First-principles data

When Ta2Ge (I4/mmm, no. 139) is calculated with DFT-HSE06, the lowest zone-center optical phonon frequency (negative if imaginary) is 170.3 cm⁻¹.
We ran PET-MAD-S 1.6 (machine-learned potential) on Ca2CuO3 (Immm) (+1% uniaxial strain along [001]) and found that its lowest zone-center optical phonon frequency (negative if imaginary) is 164.4 cm⁻¹.
We ran MEAM (force field) on MoPt2-type VPt2 (Immm) (-2.25% biaxial strain in the (010) plane, other dimensions held) and found that its lowest zone-center optical phonon frequency (negative if imaginary) is 112.3 cm⁻¹.
When Cu3Te2 (P-3m1) is calculated with DFT (LDA), the lowest zone-center optical phonon frequency (negative if imaginary) is 78.78 cm⁻¹.
When CaMg2Cu2 (I4/mmm, no. 139) is calculated with optB88-vdW, the lowest zone-center optical phonon frequency (negative if imaginary) is 120.3 cm⁻¹.
We ran DFT-r2SCAN on CaLaNi2Si4 (Amm2, no. 38) and found that its lowest zone-center optical phonon frequency (negative if imaginary) is 113.7 cm⁻¹.
We ran DFT-HSE06 on ordered CsNa1.5Li0.5As0.5P0.5 (Pm, no. 6) and found that its lowest zone-center optical phonon frequency (negative if imaginary) is 37.04 cm⁻¹.
When hexagonal vanadium disilicide (+2.4% uniaxial strain along [11-20], other dimensions held) is calculated with CHGNet 0.3.0 (machine-learned potential), the lowest zone-center optical phonon frequency (negative if imaginary) is 53.36 cm⁻¹.
When CuAuSn (F-43m, no. 216) is calculated with DFT (LDA), the lowest zone-center optical phonon frequency (negative if imaginary) is 110.3 cm⁻¹.
When AgCuSb (F-43m) is calculated with PET-OMat-S (machine-learned potential), the lowest zone-center optical phonon frequency (negative if imaginary) is 102.7 cm⁻¹.
We ran HISS on γ-TiCu (P4/nmm) (+1.5% shear strain between [100] and [001]) and found that its lowest zone-center optical phonon frequency (negative if imaginary) is 187.3 cm⁻¹.
We ran DFT-HSE06 on MoPt2Co (P4/mmm, no. 123) (remark: doubtful: differences from other cells or methods may come from unequal k-meshes, smearings or other settings) and found that its lowest zone-center optical phonon frequency (negative if imaginary) is 90.27 cm⁻¹.
When Ba2NiTeO6 (Fm-3m, no. 225) is calculated with DFT-PBEsol (remark: not the ground state), the lowest zone-center optical phonon frequency (negative if imaginary) is -27.30 cm⁻¹.
When ordered CuIn0.5Ga0.5Se1.5S0.5 (P1, no. 1) is calculated with DFT-PBEsol, the lowest zone-center optical phonon frequency (negative if imaginary) is 61.18 cm⁻¹.
We ran rVV10 on Ti3Se2 (I4/mmm) (on the lattice of Hf3Se2) and found that its lowest zone-center optical phonon frequency (negative if imaginary) is 63.40 cm⁻¹.
When Cu7Ag (Fm-3m) is calculated with MACE-MPA-0 (machine-learned potential), the lowest zone-center optical phonon frequency (negative if imaginary) is 83.39 cm⁻¹.